formula  symmetry  functional  E_vac − E_VBM [eV]
CaZn3O4(010) surface  Cm, #8  r2SCAN meta-GGA  4.9